Computed values

AlMnLa2O6 (space group P4/mmm) by DFT-HSE06 (remark: doubtful: it includes the strain energy of another functional's geometry) => energy of formation -3.03 eV per atom